Relaxed structures from a DFT study of Si on P's site at the P core of the perfect 60° dislocation in GaP (F-43m)

They can include metastable forms and reference structures, such as a clean host or a free molecule. Learned potentials proposed many of the starting structures, and made any amorphous part.

The defect in the dipole's cell (Ga288P287Si, charge -1), relaxed in r2SCAN:
576
Lattice="18.2202 -18.9769 -0.8794 21.7806 18.9769 0.4988 0 0 15.4207" pbc="T T T"
P 23.85 -0.413 -0.225
P 22.121 -3.563 0.002
Ga 17.615 -2.767 -0.015
Ga 24.335 -2.755 0.006
P 20.066 -6.721 0.145
Ga 22.282 -5.931 0.126
P 15.47 -3.603 0.067
P 19.861 -16.212 0.192
Ga 15.509 -15.416 0.246
Ga 22.153 -15.415 0.191
P 22.303 -13.039 0.219
Ga 24.575 -12.276 0.236
Ga 17.869 -12.248 0.245
P 17.907 -9.887 0.245
P 24.622 -9.877 0.214
Ga 20.122 -9.087 0.204
P 26.879 -6.646 0.19
Ga 15.627 -5.949 0.203
P 29.164 -3.291 0.176
P 15.653 -13.057 0.303
Ga 26.876 -9.071 0.253
Ga 29.131 -5.755 0.254
P 10.669 -0.643 0.261
Ga 13.522 -9.111 0.36
P 13.463 -6.785 0.362
Ga 11.178 -2.929 0.372
P 11.329 -9.898 0.482
Ga 31.62 -2.632 0.47
Ga 9.106 -6.132 0.588
P 38.894 -0.421 0.636
P 6.879 -6.804 0.697
Si 9.098 -3.849 0.716
P 32.248 -0.311 0.705
Ga 34.563 0.426 0.666
Ga 4.997 -2.758 0.847
P 35.066 2.758 0.805
Ga 33.124 6.772 0.923
P 5.531 -0.435 1.038
Ga 7.894 0.287 1.049
Ga 1.181 0.418 1.011
Ga 30.908 3.815 0.965
P 30.897 6.109 1.022
P 8.496 2.633 1.11
P 28.75 3.006 1.117
Ga 28.656 9.875 1.125
Ga 10.909 3.317 1.224
P 10.882 5.779 1.21
Ga 26.493 6.801 1.198
P 13.132 9.088 1.232
P 26.452 9.119 1.217
P 24.332 5.945 1.308
Ga 13.124 6.661 1.281
P 19.873 9.08 1.331
Ga 15.387 9.878 1.303
Ga 22.09 9.887 1.307
P 22.146 12.247 1.337
P 15.449 12.271 1.31
Ga 24.366 13.066 1.298
P 15.62 2.73 1.407
Ga 17.832 3.544 1.437
Ga 24.459 3.598 1.365
P 17.693 5.917 1.358
Ga 19.91 6.714 1.356
Ga 17.721 13.035 1.352
P 17.914 15.404 1.413
P 24.536 15.42 1.377
Ga 20.203 16.213 1.421
P 13.86 -0.513 1.489
P 22.312 2.751 1.452
Ga 16.003 0.368 1.593
P 20.525 -0.422 1.677
P 27.161 -0.336 1.703
Ga 22.692 0.405 1.662
P 18.76 -3.572 1.935
Ga 20.943 -2.769 1.9
P 25.573 -3.51 1.977
Ga 14.353 -2.81 1.985
Ga 27.826 -2.653 2.031
Ga 29.072 0.873 1.963
Ga 18.794 -15.407 2.126
Ga 21.197 -12.246 2.146
P 21.244 -9.873 2.133
Ga 23.483 -9.087 2.131
P 16.744 -6.741 2.129
P 23.447 -6.705 2.069
Ga 18.932 -5.932 2.065
Ga 25.683 -5.894 2.094
P 16.545 -16.232 2.16
P 18.956 -13.042 2.165
Ga 14.6 -12.237 2.244
P 27.997 -9.912 2.198
Ga 16.808 -9.092 2.177
P 30.264 -6.612 2.212
P 14.613 -9.898 2.271
Ga 12.356 -6.015 2.305
P 12.268 -3.695 2.289
Ga 10.236 -9.165 2.443
Ga 32.554 -5.883 2.352
P 32.711 -3.495 2.404
P 10.201 -6.876 2.491
Ga 35.061 -2.752 2.466
Ga 5.849 -5.959 2.639
P 35.574 -0.418 2.582
Ga 37.864 0.403 2.572
Ga 8.145 -2.972 2.666
Ga 31.363 0.694 2.675
P 5.92 -3.624 2.769
Ga 34.105 3.643 2.751
P 34.178 5.969 2.83
P 2.21 -0.402 2.933
P 31.901 2.965 2.862
P 8.742 -0.695 3.027
Ga 4.511 0.404 2.96
P 5.019 2.749 2.997
Ga 7.372 3.476 3.03
Ga 29.805 6.84 2.974
P 29.775 9.144 3.029
Ga 27.65 3.764 3.067
P 7.468 5.877 3.05
P 27.609 6.072 3.108
Ga 9.752 6.629 3.117
Ga 12.007 9.927 3.14
P 12.167 2.612 3.191
P 14.301 5.888 3.23
Ga 23.228 6.74 3.239
P 16.517 9.08 3.239
P 23.183 9.092 3.228
Ga 25.378 9.915 3.16
P 25.414 12.253 3.211
Ga 12.604 0.234 3.301
P 25.571 2.805 3.299
Ga 14.401 3.493 3.295
P 21.037 5.923 3.288
Ga 16.539 6.696 3.273
Ga 18.758 9.868 3.258
P 18.822 12.239 3.277
Ga 21.065 13.042 3.273
P 21.257 15.404 3.338
Ga 23.51 16.235 3.318
P 18.999 2.75 3.389
Ga 21.185 3.562 3.365
P 17.194 -0.427 3.566
P 23.85 -0.413 3.63
Ga 19.364 0.395 3.566
Ga 25.98 0.482 3.585
Ga 17.625 -2.768 3.846
P 15.484 -3.609 3.929
P 22.122 -3.563 3.857
Ga 24.335 -2.755 3.861
P 19.86 -16.211 4.046
Ga 22.151 -15.414 4.046
P 20.067 -6.721 4
P 26.879 -6.646 4.045
Ga 22.283 -5.931 3.981
P 29.164 -3.291 4.031
Ga 15.509 -15.416 4.1
P 22.302 -13.038 4.073
Ga 24.575 -12.276 4.091
Ga 17.87 -12.249 4.1
P 17.907 -9.888 4.1
P 24.622 -9.877 4.069
Ga 20.122 -9.088 4.058
Ga 26.876 -9.072 4.107
Ga 15.633 -5.954 4.059
Ga 29.131 -5.755 4.109
P 10.653 -0.657 4.125
P 15.654 -13.058 4.157
Ga 13.526 -9.114 4.215
P 13.467 -6.788 4.212
Ga 11.173 -2.93 4.229
P 11.336 -9.91 4.345
Ga 31.619 -2.632 4.325
Ga 9.111 -6.119 4.433
P 6.886 -6.78 4.547
P 38.894 -0.421 4.49
Ga 34.562 0.425 4.521
P 9.081 -3.833 4.574
P 32.248 -0.311 4.561
Ga 4.965 -2.753 4.704
P 35.066 2.757 4.66
Ga 30.908 3.813 4.82
Ga 33.127 6.762 4.783
P 5.517 -0.432 4.898
Ga 7.868 0.317 4.913
Ga 1.179 0.419 4.864
P 30.898 6.107 4.878
P 8.491 2.648 4.972
P 28.75 3.006 4.973
Ga 28.672 9.887 4.976
Ga 10.909 3.318 5.083
P 10.881 5.779 5.066
Ga 13.124 6.66 5.136
Ga 26.499 6.811 5.052
P 13.132 9.087 5.088
P 26.464 9.133 5.071
Ga 24.462 3.603 5.22
P 17.692 5.914 5.214
P 24.338 5.952 5.163
Ga 19.909 6.712 5.211
P 19.872 9.079 5.186
Ga 15.386 9.877 5.158
Ga 22.088 9.885 5.163
P 22.142 12.245 5.193
P 15.449 12.271 5.165
Ga 17.721 13.035 5.207
Ga 24.361 13.064 5.152
P 24.516 15.419 5.24
P 13.86 -0.516 5.343
P 15.619 2.726 5.262
P 22.314 2.754 5.307
Ga 17.832 3.542 5.292
P 17.914 15.403 5.267
Ga 20.202 16.213 5.275
Ga 16.006 0.365 5.445
P 20.527 -0.421 5.533
Ga 22.694 0.407 5.517
P 27.161 -0.336 5.558
P 18.766 -3.572 5.794
P 25.574 -3.509 5.832
Ga 14.344 -2.815 5.827
Ga 20.948 -2.768 5.758
Ga 29.072 0.873 5.819
P 23.448 -6.704 5.924
Ga 18.935 -5.932 5.92
Ga 25.683 -5.894 5.949
Ga 27.827 -2.652 5.886
P 16.545 -16.232 6.015
Ga 18.794 -15.407 5.981
P 18.956 -13.042 6.02
Ga 21.197 -12.245 6.001
P 21.245 -9.872 5.988
Ga 16.811 -9.094 6.034
Ga 23.483 -9.086 5.986
P 16.747 -6.743 5.986
Ga 14.602 -12.239 6.1
P 14.616 -9.9 6.127
P 27.997 -9.913 6.054
P 30.264 -6.613 6.067
P 12.251 -3.709 6.141
Ga 12.37 -6.028 6.157
Ga 32.553 -5.884 6.207
Ga 10.231 -9.154 6.286
P 10.2 -6.851 6.34
P 32.71 -3.496 6.259
Ga 35.058 -2.753 6.32
P 35.573 -0.419 6.437
Ga 37.864 0.403 6.426
Ga 5.848 -5.965 6.498
Ga 8.145 -2.975 6.532
Ga 31.363 0.693 6.531
P 5.927 -3.627 6.604
Ga 34.106 3.639 6.609
P 31.901 2.964 6.718
P 34.181 5.964 6.689
P 2.203 -0.4 6.79
Ga 4.5 0.41 6.819
Ga 29.807 6.842 6.828
P 8.759 -0.702 6.858
P 5.015 2.753 6.853
Ga 7.367 3.483 6.891
Ga 27.651 3.766 6.922
P 7.465 5.882 6.908
P 29.775 9.147 6.884
P 12.17 2.609 7.048
P 27.611 6.075 6.963
Ga 9.751 6.629 6.974
Ga 12.007 9.927 6.995
Ga 25.381 9.915 7.015
P 14.301 5.887 7.086
P 21.038 5.923 7.143
Ga 16.539 6.696 7.128
Ga 23.229 6.741 7.094
P 16.517 9.08 7.094
P 23.185 9.094 7.082
Ga 18.757 9.868 7.114
P 18.82 12.238 7.132
P 25.413 12.254 7.064
Ga 21.062 13.042 7.13
Ga 12.614 0.233 7.16
P 19 2.75 7.243
P 25.573 2.808 7.154
Ga 14.403 3.492 7.151
Ga 21.185 3.562 7.22
P 21.249 15.405 7.197
Ga 23.497 16.238 7.179
P 17.193 -0.427 7.42
Ga 19.364 0.394 7.42
Ga 25.981 0.484 7.44
P 23.851 -0.412 7.485
P 22.126 -3.562 7.713
Ga 17.616 -2.768 7.695
Ga 24.338 -2.754 7.717
Ga 22.284 -5.931 7.836
P 15.469 -3.607 7.775
P 19.858 -16.209 7.903
Ga 22.148 -15.411 7.903
P 22.301 -13.036 7.929
Ga 24.573 -12.27 7.947
P 24.621 -9.873 7.924
Ga 20.124 -9.088 7.914
P 20.069 -6.722 7.856
P 26.879 -6.645 7.9
Ga 15.634 -5.954 7.912
P 29.164 -3.291 7.886
Ga 15.511 -15.418 7.956
P 15.656 -13.059 8.013
Ga 17.871 -12.25 7.956
P 17.91 -9.889 7.956
Ga 26.876 -9.07 7.963
Ga 29.131 -5.755 7.964
P 10.659 -0.657 7.979
Ga 13.527 -9.116 8.069
P 13.469 -6.79 8.07
Ga 11.184 -2.929 8.094
P 11.331 -9.896 8.191
Ga 31.62 -2.632 8.18
Ga 9.11 -6.129 8.297
P 38.89 -0.421 8.347
P 6.884 -6.78 8.405
P 9.093 -3.842 8.417
P 32.249 -0.312 8.416
Ga 34.564 0.422 8.377
P 35.068 2.753 8.515
Ga 4.979 -2.751 8.556
Ga 33.124 6.771 8.633
P 5.518 -0.43 8.749
Ga 1.174 0.422 8.723
Ga 30.909 3.815 8.675
P 30.898 6.109 8.732
Ga 7.871 0.296 8.762
P 8.49 2.634 8.82
P 28.75 3.008 8.828
Ga 28.671 9.886 8.835
Ga 10.91 3.315 8.939
P 10.88 5.776 8.921
Ga 26.5 6.812 8.908
P 13.131 9.086 8.942
P 26.464 9.134 8.927
P 24.338 5.953 9.018
Ga 13.123 6.658 8.991
P 19.873 9.08 9.041
Ga 15.385 9.877 9.014
Ga 22.09 9.887 9.018
P 22.144 12.247 9.047
P 15.447 12.27 9.02
Ga 24.363 13.066 9.008
P 15.621 2.727 9.118
Ga 17.833 3.543 9.147
Ga 24.463 3.604 9.075
P 17.693 5.915 9.069
Ga 19.91 6.713 9.066
Ga 17.719 13.034 9.063
P 17.907 15.403 9.123
P 24.527 15.422 9.087
Ga 20.192 16.214 9.131
P 13.862 -0.513 9.202
P 22.315 2.755 9.162
Ga 16.009 0.367 9.301
P 20.528 -0.42 9.387
P 27.162 -0.335 9.413
Ga 22.694 0.408 9.372
P 18.764 -3.572 9.642
Ga 20.947 -2.768 9.609
P 25.575 -3.509 9.688
Ga 14.344 -2.813 9.684
Ga 27.827 -2.652 9.742
Ga 29.073 0.875 9.673
Ga 18.794 -15.407 9.839
P 21.245 -9.872 9.845
Ga 23.484 -9.086 9.843
P 16.747 -6.742 9.84
P 23.448 -6.704 9.78
Ga 18.935 -5.932 9.774
Ga 25.683 -5.894 9.805
P 16.545 -16.232 9.872
P 18.956 -13.042 9.877
Ga 21.197 -12.245 9.858
P 27.997 -9.911 9.908
Ga 16.811 -9.093 9.887
P 30.264 -6.612 9.922
Ga 14.602 -12.239 9.954
P 14.617 -9.9 9.981
Ga 12.371 -6.028 10.015
P 12.254 -3.709 10.002
Ga 10.232 -9.155 10.141
Ga 32.553 -5.884 10.063
P 32.71 -3.496 10.116
P 10.202 -6.853 10.2
Ga 35.059 -2.753 10.178
P 35.573 -0.419 10.294
Ga 37.863 0.403 10.284
Ga 5.848 -5.964 10.361
Ga 8.145 -2.975 10.38
Ga 31.363 0.694 10.385
P 5.927 -3.627 10.458
Ga 34.106 3.641 10.46
P 34.181 5.966 10.537
P 2.205 -0.4 10.643
P 31.902 2.964 10.572
P 8.758 -0.703 10.714
Ga 4.504 0.41 10.677
P 5.016 2.753 10.707
Ga 7.369 3.482 10.741
Ga 29.807 6.843 10.684
P 29.775 9.148 10.741
Ga 27.651 3.767 10.777
P 7.466 5.882 10.758
P 27.611 6.076 10.819
Ga 9.751 6.631 10.828
P 12.171 2.611 10.903
P 14.302 5.888 10.941
Ga 23.229 6.741 10.949
P 16.517 9.08 10.949
P 23.186 9.094 10.938
Ga 12.007 9.928 10.85
Ga 25.381 9.915 10.872
P 25.413 12.254 10.92
Ga 12.617 0.234 11.023
P 25.572 2.808 11.009
Ga 14.404 3.494 11.006
P 21.038 5.924 10.998
Ga 16.539 6.697 10.983
Ga 18.757 9.868 10.969
P 18.821 12.239 10.987
Ga 21.063 13.042 10.984
P 21.248 15.405 11.046
Ga 23.495 16.238 11.025
P 19.001 2.751 11.099
Ga 21.186 3.563 11.075
P 17.195 -0.425 11.276
P 23.851 -0.411 11.34
Ga 19.366 0.396 11.275
Ga 25.98 0.483 11.295
Ga 17.624 -2.767 11.546
P 15.482 -3.607 11.623
P 22.122 -3.562 11.568
Ga 24.335 -2.754 11.572
P 20.067 -6.721 11.711
Ga 22.283 -5.93 11.692
P 29.164 -3.291 11.742
P 19.86 -16.211 11.758
Ga 15.509 -15.416 11.812
Ga 22.151 -15.414 11.759
P 22.303 -13.039 11.785
Ga 24.575 -12.276 11.802
Ga 17.87 -12.248 11.811
P 17.907 -9.887 11.812
P 24.622 -9.877 11.78
Ga 20.122 -9.087 11.77
Ga 26.876 -9.071 11.818
P 26.879 -6.646 11.756
Ga 15.633 -5.954 11.766
Ga 29.131 -5.755 11.82
P 10.66 -0.66 11.83
P 15.654 -13.057 11.869
Ga 13.527 -9.115 11.923
P 13.468 -6.789 11.928
P 11.335 -9.907 12.04
Ga 11.179 -2.934 11.959
Ga 31.62 -2.632 12.036
Ga 9.113 -6.124 12.162
P 38.894 -0.421 12.202
Ga 34.562 0.426 12.232
P 6.886 -6.778 12.265
P 9.086 -3.838 12.261
P 32.248 -0.311 12.271
Ga 4.962 -2.749 12.407
P 35.066 2.758 12.371
Ga 30.908 3.814 12.53
Ga 33.126 6.764 12.484
P 5.523 -0.431 12.602
Ga 7.878 0.305 12.621
Ga 1.179 0.419 12.578
P 30.898 6.107 12.587
P 8.496 2.647 12.668
P 28.75 3.005 12.682
Ga 28.671 9.889 12.693
Ga 10.911 3.326 12.792
P 10.882 5.783 12.774
Ga 13.125 6.662 12.846
Ga 26.5 6.812 12.764
P 13.132 9.089 12.797
P 26.464 9.134 12.783
Ga 24.462 3.604 12.931
P 17.694 5.917 12.924
P 24.338 5.952 12.873
Ga 19.91 6.714 12.921
P 19.872 9.08 12.896
Ga 15.387 9.879 12.869
Ga 22.089 9.886 12.873
P 22.143 12.246 12.902
P 15.449 12.271 12.875
Ga 17.721 13.035 12.918
Ga 24.361 13.065 12.865
P 24.513 15.419 12.933
P 15.622 2.731 12.973
P 22.314 2.754 13.017
Ga 17.834 3.545 13.002
P 17.914 15.404 12.979
Ga 20.202 16.213 12.988
P 13.867 -0.511 13.057
P 20.526 -0.42 13.243
Ga 16.01 0.37 13.156
Ga 22.693 0.407 13.227
P 27.161 -0.336 13.268
P 18.759 -3.571 13.5
P 25.573 -3.51 13.542
Ga 14.355 -2.815 13.528
Ga 20.944 -2.768 13.466
Ga 29.072 0.873 13.529
P 23.447 -6.705 13.635
Ga 18.932 -5.931 13.63
Ga 27.826 -2.653 13.597
P 16.545 -16.232 13.727
Ga 18.794 -15.407 13.693
P 18.956 -13.042 13.732
Ga 21.197 -12.246 13.713
P 21.244 -9.873 13.7
Ga 16.808 -9.091 13.744
Ga 23.483 -9.087 13.697
P 16.744 -6.739 13.697
Ga 25.683 -5.894 13.66
Ga 14.6 -12.236 13.81
P 14.614 -9.898 13.839
P 27.997 -9.912 13.764
P 30.264 -6.612 13.777
Ga 12.359 -6.022 13.871
Ga 32.554 -5.883 13.918
P 12.276 -3.702 13.853
Ga 10.235 -9.163 13.987
P 32.711 -3.495 13.97
Ga 35.061 -2.752 14.032
P 10.202 -6.873 14.054
P 35.574 -0.417 14.148
Ga 37.864 0.403 14.138
Ga 5.852 -5.954 14.223
Ga 8.147 -2.985 14.244
Ga 31.363 0.694 14.242
P 5.918 -3.616 14.295
Ga 34.105 3.644 14.317
P 31.901 2.965 14.427
P 34.178 5.97 14.395
P 2.211 -0.402 14.499
Ga 4.511 0.404 14.532
Ga 29.805 6.841 14.538
P 8.766 -0.696 14.556
P 5.02 2.749 14.562
Ga 7.374 3.475 14.597
Ga 27.651 3.764 14.631
P 7.468 5.877 14.616
P 29.775 9.144 14.597
P 27.609 6.072 14.674
Ga 9.752 6.629 14.684
Ga 12.007 9.927 14.706
Ga 25.379 9.916 14.727
P 12.175 2.626 14.752
P 14.305 5.895 14.796
Ga 16.541 6.7 14.839
Ga 23.228 6.74 14.805
P 16.519 9.083 14.805
P 23.184 9.093 14.792
Ga 18.759 9.87 14.824
P 18.823 12.24 14.843
P 25.416 12.255 14.774
Ga 21.065 13.043 14.84
Ga 12.612 0.246 14.868
P 25.572 2.805 14.864
Ga 14.405 3.502 14.86
Ga 21.185 3.562 14.93
P 21.037 5.923 14.853
P 21.257 15.405 14.905
Ga 23.51 16.235 14.886
P 18.999 2.751 14.954
P 17.192 -0.425 15.133
Ga 19.363 0.395 15.132
Ga 25.98 0.482 15.15
